Computed values

Compound, Space group, Case, Functional, Remark, Result
TiIrZn2, F-43m, "(110) surface, 10.8 Å film", optPBE-vdW, doubtful: the cell's symmetry or starting geometry may have kept it from a lower structure, work function 4.55 eV
KScSeTe, R3m, "(11-20) surface, 4.1 Å film", HSE06, -, surface energy 0.26 J/m²
Ir₃Zn₇, P1̄, "aluminum on the zinc site (Al_{Zn}) (site 4 of 4), 1 in 21", PBEsol, -, density of states within about 0.4 eV of the Fermi level 0.332 states/eV per atom
Ga2SeS, Pm, "sheet, 1 layer", r²SCAN+D3(BJ), -, ionization potential 6.23 eV